DFT results

When PbVO3 [P4mm] (-0.8% biaxial strain in the (110) plane) is calculated with DFT (r2SCAN), the largest atomic spin magnetic moment is 1.004 μ_B, the elastic strain energy is 1.194 meV per atom and the average in-plane stress (σ_xx + σ_yy)/2 (tensile > 0) is -1.401 GPa.
We ran AM05 on CsRbI2 [P4/mmm] and found that its electron effective mass is 0.31 m0.
In the lab, Sr2RuO4 (I4/mmm) shows a = 3.87, c = 12.74 Å (K2NiF4 type) and a density of 5.911 g/cm³ (K2NiF4 type). We ran DFT (PBE) on layered perovskite Sr2RuO4 [I4/mmm, No. 139] and found that its cell length a is 3.881 Å, its unit-cell edge length c is 12.89 Å, its volumetric mass density is 5.821 g/cm3, its average nearest-neighbor distance is 2.129 Å, its shortest Sr–neighbor distance in the first coordination shell is 2.445 Å and its d_max from Sr to its first coordination shell is 2.751 Å.
We ran DFT-LDA on HfGe [Fm-3m, No. 225] and found that its density of states N(E) averaged over approximately E_F ± 0.2 eV is 0.263 states/eV per atom and its mean Fermi speed is 4.846 10⁵ m/s.